First-principles data

When a Zn atom (bonded to 4 O; 3.00 Å from the defect) at interstitial H (charge -1; as a hydroxyl; nearest metals Ga at 2.4 Å, Zn at 2.5 Å, In at 2.5 Å, Zn at 3.0 Å and In at 3.0 Å) in low-density a-InGaZnO₄ model with ρ = 4.75 g·cm⁻³ is calculated with LAK on r2SCAN geometries (remark: such values missed their lab check; a learned potential made the glass; it may ionize in a larger cell; metals trap two of the electrons, and in HSE06 such forms are almost never as stable as charge +1), the ⁶⁷Zn NQCC (C_Q) is 24.0 MHz.